PBE0-D3(BJ)/SMD//B3LYP-D4 predicts that rupture of the silicon–oxygen bond of the low-k organosilicate model compound Si(CH3)(OH)2-OSiH3 by the HF2⁻ anion in an aqueous medium (plus 3 explicit H2O, etchant conc. 1 M, proceeding associatively) (remark: this method missed its lab check; the change with temperature is unreliable) has a lg(k/s⁻¹) per bond from Eyring theory at 80 °C and c(etchant) = 1 mol/L of 2.1.

DLPNO-CCSD(T)/CBS//B3LYP-D4 plus ωB97M-V/SMD solvation predicts that the aqueous cleavage of the Si-H bond of Si(SiH3)(CH3)(OH)-H (a cluster model of silicon with carbon) by HF2⁻ (plus 3 explicit H2O, etchant conc. 1 M, proceeding associatively) (remark: this method missed its lab check; the change with temperature is unreliable) has a lg(k/s⁻¹) per bond from Eyring theory at 80 °C and c(etchant) = 1 mol/L of 1.7.

LC-ωPBE-D3(BJ)/SMD//B3LYP-D4 predicts that hydrolysis of the Ge–Si bond in the SiGe cluster model Ge(GeH3)2(OH)-SiH3 by H2O in aqueous solution (neat H₂O, direct path not via an adduct, 3 added explicit H₂O) (remark: this method missed its lab check; the change with temperature is unreliable; ωB97M-V's barriers for Ge and SiGe are far above those from measured etch rates) has a log₁₀(k_TST/s⁻¹) per bond (pure H₂O, 80 °C) of -14.7 and a log₁₀(k_TST/s⁻¹) per bond (pure H₂O, 160 °C) of -11.1.

LC-ωPBE-D3(BJ)/SMD//B3LYP-D4 gives the aqueous reaction ZrF3-NHZr(OH)3 + F⁻ (Zr–N cleavage, cluster model of an oxidized Zr nitride surface) (3 additional explicit water molecules, 1 M etchant, pathway in which the metal first binds the incoming group) (remark: this method missed its lab check; the change with temperature is unreliable; the metal has fewer neighbors than in many solids, so may react far more easily than its film; the metal may hold too few waters; ωB97M-V's barriers on metals are below measured ones; forms with a further bridge, which can be much lower, were left out) a lg(k/s⁻¹) per bond from Eyring theory at 80 °C and c(etchant) = 1 mol/L of -0.5.

r2SCAN-D4/SMD//B3LYP-D4 predicts that aqueous-phase Ti–O bond scission by HF + H3O⁺ in the TiO2 model cluster Ti(OH)3-OTi(OH)3 (reactants plus 3 explicit H2O, preformed etchant complex conc. 1 M, incoming group attaches to the metal first) (remark: this method missed its lab check; the change with temperature is unreliable; the metal has fewer neighbors than in many solids, so may react far more easily than its film; the metal may hold too few waters; ωB97M-V's barriers on metals are below measured ones; forms with a further bridge, which can be much lower, were left out) has a log10(k_Eyring/s⁻¹) per bond at 80 °C with 1 mol/L pre-associated etchant of 5.5.

PBE0-D3(BJ)/SMD//B3LYP-D4 predicts that the aqueous cleavage of the In-O bond of InF2(H2O)-OIn(OH)2(H2O) (a cluster model of In2O3) by HF with H3O⁺ (3 further explicit waters, etchant at 1 mol/L, its parts already together, a path on which the metal first binds the new group) (remark: this method missed its lab check; the change with temperature is unreliable; rough, as its top isn't a saddle; the metal has fewer neighbors than in many solids, so may react far more easily than its film; the metal may hold too few waters; ωB97M-V's barriers on metals are below measured ones; forms with a further bridge, which can be much lower, were left out) has a log10(k_Eyring/s⁻¹) per bond at 80 °C with 1 mol/L pre-associated etchant of 5.6.

PBE0-D3(BJ)/SMD//B3LYP-D4 gives the breaking of the Si–C bond in Si(CH2SiH3)(OH)2-CH2SiH3 (model cluster for SiC or SiCO) by aqueous HF (3 extra explicit H2O, [etchant] = 1 M, dissociative mechanism) (remark: this method missed its lab check; the change with temperature is unreliable) a lg(k/s⁻¹) per bond from Eyring theory at 80 °C and c(etchant) = 1 mol/L of -9.7.

LC-ωPBE-D3(BJ)/SMD//B3LYP-D4 predicts that aqueous Si–O cleavage of SiH3-OH by the HF/H3O⁺ pair (3 more waters included explicitly, 1 mol dm⁻³ etchant with its components already associated, proceeds associatively) (remark: this method missed its lab check; the change with temperature is unreliable) has a log10(k_Eyring/s⁻¹) per bond at 80 °C with 1 mol/L pre-associated etchant of 4.8.

r2SCAN-D4/SMD//B3LYP-D4 predicts that the aqueous cleavage of the Si-O bond of Si(OH)3-OZr(OH)3 (a cluster model of a silicate of Zr) by water (helped by H3PO4) (3 further explicit waters, etchant at 1 mol/L, associative path) (remark: this method missed its lab check; the change with temperature is unreliable; the metal has fewer neighbors than in many solids, so may react far more easily than its film; the metal may hold too few waters; forms with a further bridge, which can be much lower, were left out) has a lg(k/s⁻¹) per bond from Eyring theory at 80 °C and c(etchant) = 1 mol/L of 0.0 and a lg(k/s⁻¹) per bond from Eyring theory at 160 °C and c(etchant) = 1 mol/L of 2.1.

r2SCAN-D4/SMD//B3LYP-D4 gives Si–O bond cleavage in Si(OH)3-OSiH3 (a cluster model of SiO2) by H2O2 in aqueous solution with the reagent's O–O bond left intact (plus 3 explicit H2O, etchant conc. 1 M, proceeding associatively) (remark: this method missed its lab check; the change with temperature is unreliable) a lg(k/s⁻¹) per bond from Eyring theory at 80 °C and c(etchant) = 1 mol/L of -1.3.

r2SCAN-D4/SMD//B3LYP-D4 predicts that the aqueous cleavage of the P-O bond of [PH(O)2-OPH(O)2]²⁻ by water (extra explicit H2O: 3, medium: pure water, mechanism: associative) (remark: this method missed its lab check; the change with temperature is unreliable; continuum solvation is poor at so high a charge) has a log₁₀(k_TST/s⁻¹) per bond (pure H₂O, 80 °C) of -5.5 and a log₁₀(k_TST/s⁻¹) per bond (pure H₂O, 160 °C) of -3.5.

ωB97M-V/C-PCM//B3LYP-D4 predicts that the aqueous cleavage of the Si-O bond of Si(OH)-O at a corner of the prism Si6O9, on the edge between its two triangles, whose other corners bear H (a cluster model of SiO2) by water (extra explicit H2O: 3, medium: pure water, mechanism: associative) (remark: this method missed its lab check; the change with temperature is unreliable) has a log₁₀(k_TST/s⁻¹) per bond (pure H₂O, 80 °C) of -4.0 and a log₁₀(k_TST/s⁻¹) per bond (pure H₂O, 160 °C) of -2.6.

LC-ωPBE-D3(BJ)/SMD//B3LYP-D4 predicts that the aqueous cleavage of the Si-O bond of Si(OH)2-O in the ring Si(OH)2O(SiH2O)4 (a cluster model of SiO2) by HF (plus 3 explicit H2O, etchant conc. 1 M, proceeding associatively) (remark: this method missed its lab check; the change with temperature is unreliable) has a lg(k/s⁻¹) per bond from Eyring theory at 80 °C and c(etchant) = 1 mol/L of 4.1.

r2SCAN-D4/SMD//B3LYP-D4 predicts that F⁻ attack on Si(OH)F2-H in water with cleavage of the Si–H bond (plus 3 explicit H2O, etchant conc. 1 M, proceeding associatively) (remark: this method missed its lab check; the change with temperature is unreliable) has a lg(k/s⁻¹) per bond from Eyring theory at 80 °C and c(etchant) = 1 mol/L of 0.9.

r2SCAN-D4/SMD//B3LYP-D4 predicts that hydrolysis of Si(OH)2F–OSiH3 (a cluster mimicking SiO2) at the Si–O bond promoted by H2SO4(aq) (3 more waters included explicitly, 1 mol dm⁻³ etchant with its components already associated, proceeds associatively) (remark: this method missed its lab check; the change with temperature is unreliable) has a log10(k_Eyring/s⁻¹) per bond at 80 °C with 1 mol/L pre-associated etchant of 2.0 and a log10(k_Eyring/s⁻¹) per bond at 160 °C with 1 mol/L pre-associated etchant of 2.0.

LC-ωPBE-D3(BJ)/SMD//B3LYP-D4 predicts that the aqueous cleavage of the Si-N bond of Si(NH2)3-NH2 (a cluster model of silicon nitride) by H2SO4 (3 further explicit waters, etchant at 1 mol/L, its parts already together, associative path) (remark: this method missed its lab check; the change with temperature is unreliable; ωB97M-V's Si-N barriers are far below those from measured etch rates) has a log10(k_Eyring/s⁻¹) per bond at 80 °C with 1 mol/L pre-associated etchant of 5.9 and a log10(k_Eyring/s⁻¹) per bond at 160 °C with 1 mol/L pre-associated etchant of 7.5.

PBE0-D3(BJ)/SMD//B3LYP-D4 predicts that the cleavage of the Si–C bond in Si(CH2SiH3)2F-CH2SiH3 (model cluster for SiC or SiCO) by aqueous HF2⁻ (explicit solvation by 3 extra waters, 1 molar etchant, direct channel, not via an adduct) (remark: this method missed its lab check; the change with temperature is unreliable; B3LYP-D4 and ωB97M-V disagree, so the saddle may be misplaced) has a lg(k/s⁻¹) per bond from Eyring theory at 80 °C and c(etchant) = 1 mol/L of -12.9.

ωB97M-V/C-PCM//B3LYP-D4 gives the cleavage of the Ge–H bond in the germanium cluster model GeH(GeH3)2–H by HF in aqueous solution (explicit solvation by 6 extra waters, 1 molar etchant, direct channel, not via an adduct) (remark: this method missed its lab check; the change with temperature is unreliable; ωB97M-V's barriers for Ge and SiGe are far above those from measured etch rates) a lg(k/s⁻¹) per bond from Eyring theory at 80 °C and c(etchant) = 1 mol/L of -11.2.

ωB97M-V/C-PCM//B3LYP-D4 predicts that the aqueous cleavage of the Si-O bond of Si(OH)3-OB(OH)3⁻ (a cluster model of borosilicate glass) by water (extra explicit H2O: 3, medium: pure water, mechanism: associative) (remark: this method missed its lab check; the change with temperature is unreliable) has a log₁₀(k_TST/s⁻¹) per bond (pure H₂O, 80 °C) of -5.1 and a log₁₀(k_TST/s⁻¹) per bond (pure H₂O, 160 °C) of -3.6.

PBE0-D3(BJ)/SMD//B3LYP-D4 gives the aqueous cleavage of the Si-H bond of Si(GeH3)2(SiH3)-H (a cluster model of SiGe) by OH⁻ (3 further explicit waters, etchant at 1 mol/L, associative path) (remark: this method missed its lab check; the change with temperature is unreliable) a lg(k/s⁻¹) per bond from Eyring theory at 80 °C and c(etchant) = 1 mol/L of -0.1.

ωB97M-V/C-PCM//B3LYP-D4 gives Ge-Si bond oxidation in SiGe (modeled as a GeH(SiH3)F-SiH3 cluster) by peracetic acid (PAA) in aqueous solution (with 3 extra water molecules treated explicitly, 1 mol L⁻¹ etchant, oxidation via a multistep mechanism) (remark: this method missed its lab check; the change with temperature is unreliable; ωB97M-V's barriers for Ge and SiGe are far above those from measured etch rates) a lg(k/s⁻¹) per bond from Eyring theory at 80 °C and c(etchant) = 1 mol/L of -2.8.

PBE0-D3(BJ)/SMD//B3LYP-D4 predicts that HF-mediated In–O bond scission in the In2O3 model cluster In(OH)F(H2O)-OIn(OH)2(H2O) in water (3 additional explicit water molecules, 1 M etchant, pathway in which the metal first binds the incoming group) (remark: this method missed its lab check; the change with temperature is unreliable; the metal has fewer neighbors than in many solids, so may react far more easily than its film; the metal may hold too few waters; ωB97M-V's barriers on metals are below measured ones; forms with a further bridge, which can be much lower, were left out) has a lg(k/s⁻¹) per bond from Eyring theory at 80 °C and c(etchant) = 1 mol/L of 7.2.

ωB97M-V/C-PCM//B3LYP-D4 gives H2SO4-assisted hydrolysis of the Si–N bond in the silicon nitride cluster model Si(NHSiH3)2F-NHSiH3 in aqueous solution (3 more waters included explicitly, 1 mol dm⁻³ etchant with its components already associated, proceeds associatively) (remark: this method missed its lab check; the change with temperature is unreliable; ωB97M-V's Si-N barriers are far below those from measured etch rates) a log10(k_Eyring/s⁻¹) per bond at 80 °C with 1 mol/L pre-associated etchant of -1.6 and a log10(k_Eyring/s⁻¹) per bond at 160 °C with 1 mol/L pre-associated etchant of 0.8.

r2SCAN-D4/SMD//B3LYP-D4 gives Si–O bond cleavage in Si(OH)F2-OSiH3 (a cluster model of SiO2) by HF2⁻ in aqueous solution (plus 3 explicit H2O, etchant conc. 1 M, proceeding associatively) (remark: this method missed its lab check; the change with temperature is unreliable) a lg(k/s⁻¹) per bond from Eyring theory at 80 °C and c(etchant) = 1 mol/L of 8.4.

r2SCAN-D4/SMD//B3LYP-D4 gives aqueous-phase Si–N bond scission by F⁻/NH4⁺ in the SiN_x model cluster Si(OH)3-NHSiH3 (3 more waters included explicitly, 1 mol dm⁻³ etchant with its components already associated, proceeds associatively) (remark: this method missed its lab check; the change with temperature is unreliable; ωB97M-V's Si-N barriers are far below those from measured etch rates) a log10(k_Eyring/s⁻¹) per bond at 80 °C with 1 mol/L pre-associated etchant of 6.1.

r2SCAN-D4/SMD//B3LYP-D4 gives the aqueous cleavage of the Si-F bond of Si(OSiH3)3-F (a cluster model of fluorinated SiO2) by water (helped by NH3) (3 further explicit waters, etchant at 1 mol/L, associative path) (remark: this method missed its lab check; the change with temperature is unreliable) a lg(k/s⁻¹) per bond from Eyring theory at 80 °C and c(etchant) = 1 mol/L of 4.4.

DLPNO-CCSD(T)/CBS//B3LYP-D4 plus ωB97M-V/SMD solvation predicts that HF attack on SiH3–OSiH3 (molecular model of hydridosilsesquioxane) in water with cleavage of the Si–O bond (plus 3 explicit H2O, etchant conc. 1 M, proceeding associatively) (remark: this method missed its lab check; the change with temperature is unreliable) has a lg(k/s⁻¹) per bond from Eyring theory at 80 °C and c(etchant) = 1 mol/L of 1.9.

PBE0-D3(BJ)/SMD//B3LYP-D4 predicts that HCl-mediated Ge–Si bond scission in the SiGe model cluster GeH2(SiH3)-SiH3 in water (with 3 extra waters treated explicitly, 1 mol L⁻¹ preassembled etchant, direct pathway involving no adduct) (remark: this method missed its lab check; the change with temperature is unreliable; ωB97M-V's barriers for Ge and SiGe are far above those from measured etch rates) has a log10(k_Eyring/s⁻¹) per bond at 80 °C with 1 mol/L pre-associated etchant of -10.6.

ωB97M-V/C-PCM//B3LYP-D4 gives the aqueous cleavage of the Si-As bond of Si(OH)3-AsH2 (a cluster model of arsenic-doped silicon) by HF (3 further explicit waters, etchant at 1 mol/L, associative path) (remark: this method missed its lab check; the change with temperature is unreliable) a lg(k/s⁻¹) per bond from Eyring theory at 80 °C and c(etchant) = 1 mol/L of 1.8.

r2SCAN-D4/SMD//B3LYP-D4 gives the aqueous cleavage of the Si-H bond of Si(OSiH3)(SiH3)(OH)-H (a cluster model of silicon with oxygen) by HF2⁻ (plus 3 explicit H2O, etchant conc. 1 M, proceeding associatively) (remark: this method missed its lab check; the change with temperature is unreliable) a lg(k/s⁻¹) per bond from Eyring theory at 80 °C and c(etchant) = 1 mol/L of 5.6.

LC-ωPBE-D3(BJ)/SMD//B3LYP-D4 gives the aqueous reaction between the OH⁻ anion and SiH3-H that breaks the Si–H bond (plus 3 explicit H2O, etchant conc. 1 M, proceeding associatively) (remark: this method missed its lab check; the change with temperature is unreliable) a lg(k/s⁻¹) per bond from Eyring theory at 80 °C and c(etchant) = 1 mol/L of 0.9.

r2SCAN-D4/SMD//B3LYP-D4 gives HCl-mediated Mo–O bond scission in the MoO3 model cluster MoO2(OH)-OMoO2OH in water (reactants plus 3 explicit H2O, preformed etchant complex conc. 1 M, incoming group attaches to the metal first) (remark: this method missed its lab check; the change with temperature is unreliable; the metal has fewer neighbors than in many solids, so may react far more easily than its film; the metal may hold too few waters; ωB97M-V's barriers on metals are below measured ones; forms with a further bridge, which can be much lower, were left out) a log10(k_Eyring/s⁻¹) per bond at 80 °C with 1 mol/L pre-associated etchant of 0.7.